DFT results

Crystal & Symmetry & System & Theory & Ionization energy [eV] & measured \\
\hline
F$_{5}$InMg & C2/c, #15 & (010)-oriented surface & DFT-r2SCAN & 9.12 & - \\
In$_{2}$O$_{5}$Zn$_{2}$ & R3m, #160 & (11$\bar{2}$0)-oriented surface & DFT-r2SCAN & 5.85 & - \\
CuGa7As6Te2 & P-4m2 & (001) surface & DFT-r2SCAN & 5.15 & - \\
Ba$_{3}$O$_{8}$P$_{2}$ & R$\bar{3}$m, #166 & (0001)-oriented surface & DFT-r2SCAN & 4.50 & - \\
MgZn26O27 & F-43m & (110) surface & DFT-r2SCAN & 6.10 & - \\
2H-Se$_{2}$W & P6$_{3}$/mmc, #194 & (0001)-oriented surface & r²SCAN+rVV10 & 5.22 & ionisation energy 5.3 eV ((0001) face, photoemission) \\
AlGa$_{2}$InO$_{6}$ & P$\bar{1}$, #2 & (100)-oriented surface & DFT-r2SCAN & 6.61 & - \\
Cu$_{18}$InO$_{36}$Sc$_{17}$ & P$\bar{3}$m1, #164 & (10$\bar{1}$0)-oriented surface & DFT-r2SCAN & 4.89 & - \\
pyrite-type N$_{2}$Sn & - & (100)-oriented surface & DFT-r2SCAN & 4.24 & - \\
CaCd4Te5 & P3m1 & (11-20) surface & DFT-PBEsol & 5.23 & - \\
GeO$_{4}$Sr$_{2}$ & I4/mmm, #139 & (001)-oriented surface & r²SCAN+U & 3.88 & - \\
C$_{3}$N$_{6}$Y$_{2}$ & C2/m, #12 & (100)-oriented surface & DFT-r2SCAN & 5.60 & - \\
BaCN2 & I4/mcm & (112) surface & DFT-r2SCAN & 3.83 & - \\
HfSe3 & P21/m & (001) surface & r²SCAN+D4 & 5.58 & - \\
Mg$_{2}$O$_{3}$Zn & P$\bar{3}$m1, #164 & (10$\bar{1}$2)-oriented surface & DFT-r2SCAN & 5.22 & - \\
Cd5OS4 & I-4 & (120) surface & r²SCAN+rVV10 & 6.20 & - \\
chalcopyrite NaPN2 & I-42d & (110) surface & r²SCAN+rVV10 & 5.45 & - \\
M-type GdO$_{4}$Ta & C2/c, #15 & (010)-oriented surface & DFT-r2SCAN & 7.66 & - \\
GaInTe$_{3}$ & Cc, #9 & (010)-oriented surface & DFT-r2SCAN & 5.20 & - \\
Al$_{2}$GeN$_{4}$Zn & I$\bar{4}$2m, #121 & (102)-oriented surface & DFT-r2SCAN & 5.34 & - \\
F$_{5}$TeTl & Pnma, #62 & (100)-oriented surface & r²SCAN+rVV10 & 7.51 & - \\
NY$_{2}$ & R$\bar{3}$m, #166 & (0001)-oriented surface & DFT-r2SCAN & 3.79 & - \\
Cu2MgSiSe4 & I-42m & (001) surface & DFT-r2SCAN & 4.98 & - \\
CaCdF$_{8}$NaY & Pmmm, #47 & (111)-oriented surface & DFT-r2SCAN & 8.56 & - \\